Computed values

formula & space group & case & theory & result \\
\hline
Ca6NiPd2In3 & No. 65 & - & DFT (PBEsol) & calculated E_gap 0.0 eV \\
In3Ga2N5 & No. 44 & - & DFT (PBEsol) & isotropic shear modulus μ (Hill approximation) 68.98 GPa; Young's modulus (Voigt–Reuss–Hill average) 179.9 GPa; VRH Poisson's ratio 0.304; empirically predicted hardness H_V 10.42 GPa; v_L (polycrystal) 6.047 km/s; transverse wave speed c_T in a polycrystalline solid 3.207 km/s \\
Ca4Ag3AuP4 & No. 44 & - & PET-MAD-S 1.6 (machine-learned potential) & E_f -0.9 eV/atom \\
TiCoIrAl & No. 47 & lattice parameters set to TiCoNiAl values & DFT-LDA & mean density of states in a window of roughly ±0.2 eV centred on E_F 0.770 states/eV per atom; avg. Fermi velocity v_F 3.049 10⁵ m/s; largest local spin magnetic moment μ_spin 0.000 μ_B \\
GaAlAsSb & No. 160 & under +4.5% shear between [11-20] and [0001] & r2SCAN meta-GGA & minimum optical phonon frequency ω_min at the Γ point (imaginary modes negative) 41.40 cm-1 \\
GeZr2O6 & No. 8 & lattice parameters set to HfZr2O6 values & HSE06+BSE & binding energy E_bind of the lowest momentum-direct exciton 0.622 eV; RI at 589 nm (incl. excitons) 2.147 \\
BaSn3Pd & No. 107 & - & SCAN+rVV10 & E_f -0.8 eV/atom \\
Cs3KAg4O4 & P1 & - & DFT (PBEsol) & bulk modulus B 22 GPa \\